First-principles data

With HSE06 on r2SCAN geometries, we obtain for an O atom (bonded to 1 In and 2 Ga; 3.45 Å from the defect) at an O vacancy (charge 0; the missing O was bonded to 1 In and 2 Ga; nearest metals In at 1.6 Å, Ga at 1.7 Å, Ga at 2.4 Å, Ga at 3.2 Å and Ga at 3.7 Å) in amorphous InGaO_x (In/Ga = 1/2) (remark: such values missed their lab check; a learned potential made the glass) a ¹⁷O NMR quadrupolar coupling parameter C_Q of 5.62 MHz. With HSE06 on r2SCAN geometries, we obtain for an O atom (bonded to 2 Ga and 1 Zn at 1.80 to 2.15 Å) in amorphous GaZnO_x (Ga/Zn = 5/1) (undefected host, quenched structure no. 6) (remark: such values missed their lab check; a learned potential made the glass) a ¹⁷O NMR quadrupolar coupling parameter C_Q of 5.84 MHz. Calculations on an O atom (bonded to 4 In; 2.70 Å from the defect) at an O vacancy (charge 0; the missing O was bonded to 4 In; nearest metals In at 1.8 Å, In at 2.1 Å, In at 2.2 Å, In at 2.8 Å and In at 3.5 Å) in amorphous In-Ga-Zn oxide (In:Ga:Zn = 4:1:1) with LAK on r2SCAN geometries (remark: such values missed their lab check; a learned potential made the glass; includes a lasting rearrangement of the glass) yield a ¹⁷O NMR quadrupolar coupling parameter C_Q of -1.83 MHz. Calculations on an O atom (bonded to 4 In at 2.15 to 2.44 Å) in amorphous InGaO_x (In/Ga = 3/1) (undefected host, quenched structure no. 8) with HSE06 on r2SCAN geometries (remark: such values missed their lab check; a learned potential made the glass; the sign means little, as η is near 1) yield a ¹⁷O NMR quadrupolar coupling parameter C_Q of 2.80 MHz. With r²SCAN, we obtain for an O atom (bonded to 2 Ga and 2 Zn; 3.80 Å from the defect) at an O vacancy with one H 2.5 Å away (charge -1; as H on metal; the missing O was bonded to 2 In, 1 Ga and 1 Zn; the metals nearest to the vacant site are In at 1.8 Å, In at 1.9 Å, Ga at 2.3 Å, Zn at 2.5 Å and Zn at 3.7 Å) in amorphous In-Ga-Zn oxide (In:Ga:Zn = 1:3:2) (remark: such values missed their lab check; a learned potential made the glass; metals trap two of the electrons, and in HSE06 such forms are almost never as stable as charge +1; the sign means little, as η is near 1) a ¹⁷O NMR quadrupolar coupling parameter C_Q of -2.84 MHz and an EFG asymmetry parameter η of 0.91. Calculations on an O atom (bonded to 2 In and 2 Ga; to 1 In and 2 Ga without the defect; 3.42 Å from the defect) at an O vacancy (charge +2; the missing O was bonded to 1 In and 2 Ga; nearest metals Ga at 2.0 Å, In at 2.0 Å, Ga at 3.0 Å, Ga at 3.1 Å and Ga at 3.5 Å) in amorphous In-Ga-Zn oxide (In:Ga:Zn = 2:3:1) with LAK on r2SCAN geometries (remark: such values missed their lab check; a learned potential made the glass) yield a ¹⁷O NMR quadrupolar coupling parameter C_Q of -1.70 MHz. Calculations on an O atom (bonded to 1 Ga and 2 Zn; 3.06 Å from the defect) at an O vacancy holding one H (charge +1; as H on metal; the missing O was bonded to 2 Ga and 1 Zn; nearest metals Ga at 1.9 Å, Zn at 2.0 Å, Ga at 2.5 Å, Ga at 2.5 Å and Zn at 3.5 Å) in amorphous GaZnO_x (Ga/Zn = 2/1) with HSE06 on r2SCAN geometries (remark: such values missed their lab check; a learned potential made the glass; includes a lasting rearrangement of the glass) yield a ¹⁷O NMR quadrupolar coupling parameter C_Q of 5.23 MHz. With LAK on r2SCAN geometries, we obtain for an O atom (bonded to 2 In and 1 Ga; 2.65 Å from the defect) at an O vacancy holding two H (charge 0; as two H on metals; the missing O was bonded to 1 In and 2 Ga; nearest metals Ga at 2.1 Å, In at 2.1 Å, Ga at 2.4 Å, Ga at 3.2 Å and In at 3.7 Å) in amorphous In-Ga-Zn-O (In:Ga:Zn = 3:2:1) (remark: such values missed their lab check; a learned potential made the glass) a ¹⁷O NMR quadrupolar coupling parameter C_Q of 5.21 MHz. Calculations on an O atom (bonded to 3 In at 2.03 to 2.12 Å) in am-In₂O₃ (undefected host, quenched structure no. 6) with HSE06 on r2SCAN geometries (remark: such values missed their lab check; a learned potential made the glass) yield a ¹⁷O NMR quadrupolar coupling parameter C_Q of 5.89 MHz. With r²SCAN, we obtain for an O atom (bonded to 2 In and 2 Zn; 3.38 Å from the defect) at an O vacancy holding one H (charge +1; as H on metal; the missing O was bonded to 3 Zn; nearest metals Zn at 1.7 Å, Zn at 1.8 Å, Zn at 2.7 Å, Zn at 2.9 Å and Zn at 3.2 Å) in amorphous InZnO_x (In/Zn = 1/2) (remark: such values missed their lab check; a learned potential made the glass) a ¹⁷O NMR quadrupolar coupling parameter C_Q of -2.56 MHz and an EFG asymmetry parameter η of 0.64. With r²SCAN, we obtain for an O atom (bonded to 2 In and 2 Ga; 3.24 Å from the defect) at an O vacancy holding one H (charge -1; as H on metal; the missing O was bonded to 1 In, 2 Ga and 1 Zn; nearest metals Ga at 1.6 Å, Ga at 1.6 Å, Zn at 2.1 Å, In at 2.1 Å and In at 3.7 Å) in amorphous In-Ga-Zn-O (In:Ga:Zn = 2:1:1) (remark: such values missed their lab check; a learned potential made the glass; it may ionize in a larger cell; metals trap two of the electrons, and in HSE06 such forms are almost never as stable as charge +1; the sign means little, as η is near 1) a ¹⁷O NMR quadrupolar coupling parameter C_Q of 2.02 MHz and an EFG asymmetry parameter η of 0.99. Calculations on an O atom (bonded to 4 Zn; 3.26 Å from the defect) at interstitial H (charge -1; as H on metal; nearest metals Zn at 1.7 Å, Zn at 1.7 Å, Ga at 2.9 Å, Zn at 3.2 Å and Zn at 3.2 Å) in amorphous GaZnO_x (Ga/Zn = 1/5) with LAK on r2SCAN geometries (remark: such values missed their lab check; a learned potential made the glass; usually not the lowest form at this charge) yield a ¹⁷O NMR quadrupolar coupling parameter C_Q of -1.80 MHz. With HSE06 on r2SCAN geometries, we obtain for an O atom (bonded to 2 In, 1 Ga and 1 Zn; 3.87 Å from the defect) at interstitial H (charge -1; as a hydroxyl; nearest metals In at 2.4 Å, In at 2.7 Å, In at 2.8 Å, Ga at 2.9 Å and In at 3.4 Å) in amorphous In-Ga-Zn-O (In:Ga:Zn = 10:1:1) (remark: such values missed their lab check; a learned potential made the glass; the structure isn't a minimum in HSE06; it may ionize in a larger cell; metals trap two of the electrons, and in HSE06 such forms are almost never as stable as charge +1; includes a lasting rearrangement of the glass) a ¹⁷O NMR quadrupolar coupling parameter C_Q of -1.70 MHz. Calculations on an O atom (bonded to 2 In and 1 Zn; 3.66 Å from the defect) at an O vacancy with one H 2.3 Å away (charge -1; as H on metal; the missing O was bonded to 3 In and 1 Ga; the metals nearest to the vacant site are In at 1.9 Å, In at 1.9 Å, Ga at 2.1 Å, In at 2.6 Å and Ga at 3.6 Å) in am-InGaZnO₄ with HSE06 on r2SCAN geometries (remark: such values missed their lab check; a learned potential made the glass; it may ionize in a larger cell; metals trap two of the electrons, and in HSE06 such forms are almost never as stable as charge +1) yield a ¹⁷O NMR quadrupolar coupling parameter C_Q of 3.94 MHz. Calculations on an O atom (bonded to 3 In and 1 Zn; 2.40 Å from the defect) at interstitial H (charge +1; as a hydroxyl; nearest metals Zn at 2.3 Å, Zn at 2.3 Å, In at 2.5 Å, In at 2.6 Å and In at 2.7 Å) in amorphous InZnO_x (In/Zn = 5/1) with LAK on r2SCAN geometries (remark: such values missed their lab check; a learned potential made the glass) yield a ¹⁷O NMR quadrupolar coupling parameter C_Q of 0.91 MHz. Calculations on an O atom (bonded to 4 In; 3.71 Å from the defect) at an O vacancy holding one H (charge +1; as H on metal; the missing O was bonded to 2 In and 2 Zn; nearest metals Zn at 1.8 Å, Zn at 2.0 Å, In at 2.1 Å, In at 3.0 Å and In at 3.7 Å) in amorphous InZnO_x (In/Zn = 2/1) with r²SCAN (remark: such values missed their lab check; a learned potential made the glass; includes a lasting rearrangement of the glass) yield a ¹⁷O NMR quadrupolar coupling parameter C_Q of 3.16 MHz and an EFG asymmetry parameter η of 0.34. With LAK on r2SCAN geometries, we obtain for an O atom (bonded to 1 In and 2 Ga; 4.00 Å from the defect) at an O vacancy holding one H (charge +1; as H on metal; the missing O was bonded to 3 Ga; nearest metals Ga at 2.0 Å, Ga at 2.1 Å, Ga at 2.2 Å, In at 3.5 Å and In at 3.7 Å) in amorphous InGaO_x (In/Ga = 1/5) (remark: such values missed their lab check; a learned potential made the glass) a ¹⁷O NMR quadrupolar coupling parameter C_Q of 4.50 MHz. With LAK on r2SCAN geometries, we obtain for an O atom (bonded to 1 In, 1 Ga and 1 Zn; 3.92 Å from the defect) at an O vacancy holding one H (charge -1; as H on metal; the missing O was bonded to 2 In and 2 Zn; nearest metals Zn at 1.7 Å, Zn at 1.9 Å, In at 2.4 Å, Zn at 2.5 Å and Ga at 3.2 Å) in amorphous In-Ga-Zn-O (In:Ga:Zn = 3:1:1) (remark: such values missed their lab check; a learned potential made the glass; it may ionize in a larger cell; metals trap two of the electrons, and in HSE06 such forms are almost never as stable as charge +1; includes a lasting rearrangement of the glass) a ¹⁷O NMR quadrupolar coupling parameter C_Q of -3.59 MHz. With r²SCAN, we obtain for an O atom (bonded to 2 In and 2 Zn at 1.95 to 2.25 Å) in amorphous In-Ga-Zn-O (In:Ga:Zn = 5:1:6) (undefected host, quenched structure no. 7) (remark: such values missed their lab check; a learned potential made the glass) a ¹⁷O NMR quadrupolar coupling parameter C_Q of -1.99 MHz and an EFG asymmetry parameter η of 0.84. Calculations on an O atom (bonded to 2 In and 1 Ga; 3.70 Å from the defect) at an O vacancy holding one H (charge +1; as H on metal; the missing O was bonded to 1 Ga and 3 Zn; nearest metals Zn at 2.0 Å, Zn at 2.2 Å, Ga at 2.3 Å, Zn at 2.7 Å and Zn at 3.3 Å) in amorphous In-Ga-Zn-O (In:Ga:Zn = 2:1:2) with LAK on r2SCAN geometries (remark: such values missed their lab check; a learned potential made the glass) yield a ¹⁷O NMR quadrupolar coupling parameter C_Q of 4.96 MHz. With r²SCAN, we obtain for an O atom (bonded to 2 In and 1 Ga; 2.61 Å from the defect) at an O vacancy (charge 0; the missing O was bonded to 1 In and 2 Ga; nearest metals Ga at 1.5 Å, In at 1.6 Å, Ga at 2.6 Å, Ga at 3.3 Å and In at 3.4 Å) in amorphous InGaO_x (In/Ga = 1/1) (remark: such values missed their lab check; a learned potential made the glass) a ¹⁷O NMR quadrupolar coupling parameter C_Q of 4.54 MHz and an EFG asymmetry parameter η of 0.60. With HSE06 on r2SCAN geometries, we obtain for an O atom (bonded to 1 In, 1 Ga and 1 Zn; 3.30 Å from the defect) at interstitial H (charge -1; as a hydroxyl; nearest metals Zn at 2.5 Å, Zn at 2.6 Å, Zn at 2.6 Å, Ga at 2.7 Å and In at 2.7 Å) in amorphous In-Ga-Zn oxide (In:Ga:Zn = 2:1:3) (remark: such values missed their lab check; a learned potential made the glass; it may ionize in a larger cell; metals trap two of the electrons, and in HSE06 such forms are almost never as stable as charge +1) a ¹⁷O NMR quadrupolar coupling parameter C_Q of 4.98 MHz. Calculations on an O atom (bonded to 1 In and 2 Ga; 2.53 Å from the defect) at interstitial H (charge -1; as H on metal; nearest metals Ga at 1.6 Å, In at 2.5 Å, In at 2.8 Å, In at 3.0 Å and Ga at 3.2 Å) in amorphous InGaO_x (In/Ga = 2/1) with HSE06 on r2SCAN geometries (remark: such values missed their lab check; a learned potential made the glass; usually not the lowest form at this charge; the sign means little, as η is near 1) yield a ¹⁷O NMR quadrupolar coupling parameter C_Q of -5.55 MHz. Calculations on an O atom (bonded to 2 In and 2 Zn; 3.94 Å from the defect) at an O vacancy (charge 0; the missing O was bonded to 3 In and 1 Zn; nearest metals Zn at 1.6 Å, In at 2.0 Å, In at 2.0 Å, In at 2.9 Å and In at 3.1 Å) in amorphous In-Zn oxide (In:Zn = 1:1) with LAK on r2SCAN geometries (remark: such values missed their lab check; a learned potential made the glass) yield a ¹⁷O NMR quadrupolar coupling parameter C_Q of 2.71 MHz.